r2SCAN+rVV10 with HSE06 band edges predicts that AgInSe$_{2}$(110) (I$\bar{4}$2d) on GeO$_{2}$(100) (P4$_{2}$/mnm) has a band offset VBM(AgInSe$_{2}$) − VBM(GeO$_{2}$) of 2.90 eV and a band offset CBM(AgInSe$_{2}$) − CBM(GeO$_{2}$) of 0.0328 eV.

r2SCAN+rVV10 with HSE06 band edges gives Ba$_{3}$As$_{2}$O$_{8}$(0001) (R$\bar{3}$m) on ZnO(11$\bar{2}$0) (P6$_{3}$mc) a band offset VBM(Ba$_{3}$As$_{2}$O$_{8}$) − VBM(ZnO) of -0.518 eV and a band offset CBM(Ba$_{3}$As$_{2}$O$_{8}$) − CBM(ZnO) of 3.23 eV.

r2SCAN+rVV10 with HSE06 band edges predicts that GeSe(100) (Pnma) on WSe$_{2}$(0001) (P6$_{3}$/mmc) has a band offset VBM(GeSe) − VBM(WSe$_{2}$) of 0.295 eV and a band offset CBM(GeSe) − CBM(WSe$_{2}$) of 0.212 eV.

r2SCAN+rVV10 predicts that the CoSi$_{2}$(111)/single-layer MoSSe (S side down) contact has an unrelaxed work of adhesion of 0.420 J/m², a monolayer–substrate separation of 2.87 Å, a contact work function of 5.27 eV and a vacuum level change (sheet-covered minus bare surface) of -0.810 eV.

r²SCAN predicts that ZnS(001) covered by Ba has an energy per unit interface area of -4.11 J/m².

r2SCAN+rVV10 predicts that Pt$_{5}$Se$_{4}$(001) (P2$_{1}$/c) deposited on GaN(100) (F$\bar{4}$3m), coincidence cell 2 has a minimum atom–atom distance between film and substrate of 1.80 Å and an interface dipole (ID) of -2.23 eV.

r2SCAN+rVV10 with HSE06 band edges gives the Zr(10$\bar{1}$0) (P6$_{3}$/mmc)/SrO(100) (Fm$\bar{3}$m) contact (remark: this method failed a lab check: a barrier's change between two metals on one substrate) an electron barrier height of 0.504 eV and a hole barrier height of 4.27 eV.

r2SCAN+rVV10 with HSE06 band edges gives P-31m BaSb2O6(11-20) on Pm-3m BaSnO3(100) a band offset VBM(BaSb$_{2}$O$_{6}$) − VBM(BaSnO$_{3}$) of -0.802 eV and a band offset CBM(BaSb$_{2}$O$_{6}$) − CBM(BaSnO$_{3}$) of 1.48 eV.

HSE06 with spin–orbit coupling gives an InAs/InAs$_{1-x}$Sb$_{x}$ (x = 0.1875) heterostructure (substrate: InAs(001)) a band offset CBM(InAs$_{0.8125}$Sb$_{0.1875}$) − CBM(InAs) of 0.0529 eV, a band offset VBM(InAs) − VBM(InAs$_{0.8125}$Sb$_{0.1875}$) of -0.241 eV, a calculated energy gap of InAs of 0.300 eV and a calculated energy gap of InAs$_{0.8125}$Sb$_{0.1875}$ of 0.112 eV.

r2SCAN+rVV10 predicts that SrNbO$_{3}$(010) (Pnma) deposited on UO$_{3}$(100) (Pm$\bar{3}$m) has a minimum atom–atom distance between film and substrate of 2.45 Å and an interface dipole (ID) of -3.31 eV.

r2SCAN+rVV10 predicts that TaP(101) (I4$_{1}$md) deposited on Cu$_{2}$SnTe$_{3}$(121) (Imm2) has a work of separation per unit area of 1.66 J/m², a minimum atom–atom distance between film and substrate of 2.34 Å and a junction contact potential of -0.247 eV.

r2SCAN+rVV10 gives RbDyO$_{2}$(0001) (R$\bar{3}$m) deposited on SnO$_{2}$(101) (P4$_{2}$/mnm) a work of separation per unit area of 0.629 J/m², a minimum atom–atom distance between film and substrate of 2.96 Å and an interface dipole (ID) of -4.15 eV.

r2SCAN+rVV10 predicts that NaScO$_{2}$(0001) (R$\bar{3}$m) deposited on SiO$_{2}$(10$\bar{1}$0) (P3$_{2}$21) has a minimum atom–atom distance between film and substrate of 1.64 Å.

r2SCAN+rVV10 with HSE06 band edges gives the Au(110) (Fm$\bar{3}$m)/NdScO$_{3}$(100) (Pnma) contact, coincidence cell 2 (remark: this method failed a lab check: a barrier's change between two metals on one substrate; 4f levels left out) an electron barrier height of 3.29 eV and a hole barrier height of 2.83 eV.

r2SCAN+rVV10 predicts that Sn(100) on top of Al-terminated Ti$_{2}$AlN(0001) has an interface separation energy of 1.55 J/m², a work of adhesion (capped at twice the metal surface energy) of 1.19 J/m², a contact angle θ of 0 deg and an equilibrium interfacial distance d$_{0}$ of 2.57 Å.

r2SCAN+rVV10 with HSE06 band edges gives Fm-3m Pd(111) on R-3m Sr3V2O8(0001) (remark: this method failed a lab check: a barrier's change between two metals on one substrate) an electron barrier height of 2.18 eV and a hole barrier height of 3.05 eV.

r2SCAN+rVV10 gives Ga(001) (Cmce) deposited on AlGaN$_{2}$(100) (Pmc2$_{1}$) [wurtzite (11-20)] a minimum atom–atom distance between film and substrate of 1.96 Å and an interface dipole (ID) of -0.168 eV.

r2SCAN+rVV10 gives NiWO$_{4}$(120) (P2/c) deposited on Al$_{2}$O$_{3}$(01$\bar{1}$2) (R$\bar{3}$c), coincidence cell 2 a work of separation per unit area of 1.47 J/m², a minimum atom–atom distance between film and substrate of 1.85 Å and an interface dipole (ID) of 1.24 eV.

r2SCAN+rVV10 with HSE06 band edges gives Ru(0001) on top of La$_{2}$O$_{3}$(0001) an electron barrier height of 2.29 eV.

HSE06 with spin–orbit coupling predicts that an In$_{x}$Ga$_{1-x}$As (x = 0.875)/In$_{0.8125}$Al$_{0.0625}$Ga$_{0.125}$As heterostructure (substrate: AlSb(001)) has a band offset CBM(In$_{0.8125}$Al$_{0.0625}$Ga$_{0.125}$As) − CBM(In$_{0.875}$Ga$_{0.125}$As) of 0.0779 eV, a band offset VBM(In$_{0.875}$Ga$_{0.125}$As) − VBM(In$_{0.8125}$Al$_{0.0625}$Ga$_{0.125}$As) of 0.0164 eV, a calculated energy gap of In$_{0.875}$Ga$_{0.125}$As of 0.119 eV and a calculated energy gap of In$_{0.8125}$Al$_{0.0625}$Ga$_{0.125}$As of 0.214 eV.

r2SCAN+rVV10 predicts that P6/mmm YSi2(10-10) on Ia-3 Mg3P2(110), fit 2 has a minimum atom–atom distance between film and substrate of 2.31 Å and an interface dipole (ID) of 1.14 eV.

r2SCAN+rVV10 gives Nb$_{3}$Ge(100) (Pm$\bar{3}$n) deposited on ZrO$_{2}$(001) (P4$_{2}$/nmc) a minimum atom–atom distance between film and substrate of 2.20 Å and an interface dipole (ID) of -0.521 eV.

r2SCAN+rVV10 gives C2/m TaSb2(10-1) on P63/mmc La(0001) a work of separation per unit area of 2.29 J/m², a minimum atom–atom distance between film and substrate of 2.99 Å and a junction contact potential of 1.55 eV.

r2SCAN+rVV10 predicts that InF$_{3}$(10$\bar{1}$4) (R$\bar{3}$c) deposited on Y$_{2}$O$_{3}$(110) (Ia$\bar{3}$) has a work of separation per unit area of 2.65 J/m², a minimum atom–atom distance between film and substrate of 2.08 Å and an interface dipole (ID) of 3.37 eV.